DFT results

Compound & Space group & System & Method & Remark & ΔH$_f$ [eV per atom] & observed \\
\hline
Ge1 Se4 Sn1 & - & two-dimensional structure & GGA-PBEsol & - & -0.22 & - \\
trigonal Al2 Ga1 N3 & P3m1, No. 156 & - & DFT-LDA & doubtful: it includes the strain energy of another functional's geometry & -1.44 & - \\
tetragonal O6 Sr2 Ti1 Zr1 & P4/mcc, No. 124 & - & GGA-PBEsol & - & -3.29 & - \\
trigonal Ag2 Cu1 Sn1 & P3m1, No. 156 & - & GGA-PBE & - & 0.15 & - \\
tetragonal Bi2 Ge1 Se2 Te2 & I$\bar{4}$m2, No. 119 & - & LAK & doubtful: it includes the strain energy of another functional's geometry & 0.03 & - \\
GeSi5N8 & I-4 & - & GGA-PBEsol & - & -1.00 & - \\
tetragonal Mn2 Ni1 & I4/mmm, No. 139 & - & r²SCAN & not the ground state; doubtful: it includes the strain energy of another functional's geometry & 0.23 & - \\
rhombohedral La4 Se3 & R$\bar{3}$m, No. 166 & - & GGA-PBEsol & - & -1.64 & - \\
BiSbSeTe2 & P21/m & - & PBE+D3(BJ) & - & -0.24 & - \\
tetragonal Bi2 Sn1 Te4 & I$\bar{4}$m2, No. 119 & - & r²SCAN & - & -0.15 & Bi2 Sn1 Te4 (R-3m): formation enthalpy -0.2524 eV/atom (298 K, EMF) \\
orthorhombic As2 Mg1 O8 Si1 & Amm2, No. 38 & - & TPSS & doubtful: it includes the strain energy of another functional's geometry & -1.65 & - \\
tetragonal Cu1 Ga1 Sn1 & I4mm, No. 107 & - & GGA-PBE & - & 0.12 & - \\
orthorhombic Nb1 Si4 Ti2 V1 & Pmm2, No. 25 & - & TPSS & doubtful: it includes the strain energy of another functional's geometry & -0.46 & - \\
ZrMoPBr & Pmm2 & - & GGA-PBE & - & -0.59 & - \\
rhombohedral Cd1 Ge2 O6 Zn1 & R3, No. 146 & - & GGA-PBE & - & -1.47 & - \\
tetragonal Cd1 Na2 Sn1 Te4 & I$\bar{4}$2m, No. 121 & - & MACE-MPA-0 (machine-learned potential) & - & -0.53 & - \\